DFT results

Formula; Space group; System; expt.; Method; Remark; Result
Ra2LaSbO6; R-3; +1.5% uniaxial strain along [11-20]; -; PBEsol; -; static permittivity 26.2
Y4ZnAl; P4/mmm; -; -; PET-OMat-S (machine-learned potential); -; volume 26.7 Å³/atom
MgSnTe; F-43m; -; -; PBEsol; without LO-TO splitting; top optical phonon 113 cm-1
NbMnPt2; I4/mmm; -; -; SevenNet-l3i5 (machine-learned potential); not the ground state; "shear modulus (Hill average) 56.99 GPa; Young's modulus (Hill average) 155.9 GPa; elastic constant C11 222.6 GPa; elastic constant C12 175.0 GPa; elastic constant C13 175.0 GPa; elastic constant C33 298.3 GPa"
Cu2In4SbPTe4; C222; -; -; r²SCAN; -; lowest optical phonon at the zone centre (negative if imaginary) 43.50 cm⁻¹
HfTiSi2O8; I-4m2; -; -; r²SCAN; without LO-TO splitting; top optical phonon 1070 cm-1
Ti3Sn; Pm-3m; -1.6% biaxial strain in the (001) plane; unstrained Ti3Sn (P63/mmc): density 6 g/cm³; r²SCAN; -; "density 6.121 g/cm³; mean distance to the nearest neighbour 2.891 Å; shortest distance from Sn to its first shell of neighbours 2.891 Å; longest distance from Sn to its first shell of neighbours 2.951 Å; strain normal to the (001) plane 2.479 %"
RuIrGa2; P4/mmm; -; -; MS1; doubtful; mean Fermi velocity 6.877 10⁵ m/s
AgCuPbSiTe4; I-4; -; -; OFR2; -; mean electron mass 1.03 m_e
Sn4STe3; R-3m; -; -; r²SCAN; -; energy of formation -0.28 eV/atom
WMoIrPt; Pmmm; -; -; PBEsol; -; "density of states within about 0.2 eV of the Fermi level 0.605 states/eV per atom; mean Fermi velocity 4.848 10⁵ m/s; shear modulus (Hill average) 193.8 GPa; Young's modulus (Hill average) 487.5 GPa; Poisson's ratio (Hill average) 0.258; longitudinal speed of sound in a polycrystal 5.630 km/s"
HfZrTi2N4; Pmm2; -; -; optB86b-vdW; -; density of states within about 0.2 eV of the Fermi level 0.288 states/eV per atom
ZrAl2; P6/mmm; -; -; r²SCAN; -; lowest optical phonon at the zone centre (negative if imaginary) 152.9 cm⁻¹
ZrCo3Al2; P4/mmm; -; -; PBEsol+DMFT; -; "largest lasting moment of a d shell in the paramagnet 0.187 μB; largest instantaneous moment of a d shell 1.404 μB; mass enhancement of the quasiparticles 1.355"
CsGaS2; I4/mcm; -; -; r²SCAN; -; "mean electronic relative permittivity 4.206; long-wavelength refractive index (mean over directions) 2.051; birefringence (extraordinary less ordinary index) 0.261"
LuMgNO; P4/mmm; +3% biaxial strain in the (110) plane; -; PBEsol; -; "energy relative to the unstrained cell 23.28 meV/atom; mean in-plane stress, positive in tension 9.822 GPa"